crystal; case; theory; remark; result
amorphous InGaZnO4; Zn vacancy, mean over sites; HSE06; "this method failed its lab check; a learned potential made the glass"; "(0/-) defect level above the top of the valence band 1.86 eV; (0/-) defect level below the bottom of the conduction band 0.83 eV; (-/2-) defect level above the top of the valence band 1.29 eV; (-/2-) defect level below the bottom of the conduction band 1.40 eV; (0/2-) defect level above the top of the valence band 1.58 eV; (0/2-) defect level below the bottom of the conduction band 1.11 eV"
amorphous Si2N2O; Si on N's site; HSE06; "this method failed its lab check in oxides; a learned potential made the glass"; "site-to-site standard deviation of the ε(+2/+1) transition level relative to the valence band maximum 0.25 eV; site-to-site standard deviation of the ε(+1/0) transition level relative to the valence band maximum 0.95 eV; site-to-site standard deviation of the ε(0/-1) transition level relative to the valence band maximum 0.76 eV; site-to-site standard deviation of the ε(+1/-1) transition level relative to the valence band maximum 0.81 eV"
melt-quenched amorphous Ge₄₃Te₁₉Se₃₈; -; r2SCAN with HSE06's shift; "a learned potential made the glass; this method failed a lab check: Tauc gap, between like materials"; theoretical band gap energy by the Tauc method 0.904 eV
melt-quenched amorphous (La₂O₃)₀.₄₄₂(Nb₂O₅)₀.₃₂₇(BaO)₀.₂₃; -; r2SCAN+rVV10; a learned potential made the glass; mass density (ρ) 5.58 g/cm^3
melt-quenched amorphous (SiO₂)₀.₈₆₄(Al₂O₃)₀.₁₃₆; -; r2SCAN+rVV10; "a learned potential made the glass; the cells have voids; this method failed its lab check; its conductivities tend to be low"; "AF thermal conductivity at 100 K 0.439 W/mK; AF thermal conductivity at 150 K 0.615 W/mK; AF thermal conductivity at 200 K 0.740 W/mK; AF thermal conductivity at 250 K 0.832 W/mK; AF thermal conductivity at 400 K 0.997 W/mK; AF thermal conductivity at 500 K 1.06 W/mK"
melt-quenched amorphous Ge₁₁Sb₁₅Te₇₄; -; r2SCAN with HSE06's shift; a learned potential made the glass; refractive index (1550 nm) 4.775
melt-quenched amorphous (ZrO₂)₀.₉₆₄(Y₂O₃)₀.₀₃₆; -; r2SCAN+rVV10; "a learned potential made the glass; this method failed its lab check; its conductivities tend to be low"; "AF thermal conductivity at 100 K 0.514 W/mK; AF thermal conductivity at 150 K 0.735 W/mK; AF thermal conductivity at 200 K 0.891 W/mK; AF thermal conductivity at 250 K 0.998 W/mK; AF thermal conductivity at 400 K 1.16 W/mK; AF thermal conductivity at 500 K 1.21 W/mK"
melt-quenched amorphous (HfO₂)₀.₅₇₈(TiO₂)₀.₂₃₅(Ta₂O₅)₀.₀₇(ZrO₂)₀.₁₁₈; -; r2SCAN+rVV10; a learned potential made the glass; "constant-volume specific heat (harmonic approximation, 500 K) 0.390 kJ/(kg K); constant-volume specific heat (harmonic approximation, 600 K) 0.404 kJ/(kg K)"
melt-quenched amorphous (SiO₂)₀.₇₀₁(Al₂O₃)₀.₁₆₉(K₂O)₀.₁₃; -; r2SCAN+rVV10; a learned potential made the glass; "mass density (ρ) 2.298 g/cm^3; Young's modulus (Y) 52.734 GPa; average coordination number of the cations 4.679; mean bond length ⟨d⟩ 2.070 Å; formation energy per atom -2.973 eV atom⁻¹"
amorphous Ga74Al26 oxide; -; r2SCAN+rVV10; a learned potential made the glass; "site-averaged Al Born charge 2.86 e; site-averaged Ga Born charge 2.93 e; site-averaged O Born charge -1.94 e"
melt-quenched amorphous Si₆₇N₃₃ (at.%, 2.723 g/cm3); -; r2SCAN+rVV10; a learned potential made the glass; cell pressure 1.3 GPa
amorphous Ti32Zr26W24B18; -; r2SCAN; a learned potential made the glass; "constant-volume specific heat (harmonic approximation, 100 K) 0.159 kJ/(kg K); constant-volume specific heat (harmonic approximation, 150 K) 0.205 kJ/(kg K); constant-volume specific heat (harmonic approximation, 200 K) 0.232 kJ/(kg K); constant-volume specific heat (harmonic approximation, 250 K) 0.249 kJ/(kg K); constant-volume specific heat (harmonic approximation, 300 K) 0.260 kJ/(kg K); constant-volume specific heat (harmonic approximation, 400 K) 0.273 kJ/(kg K)"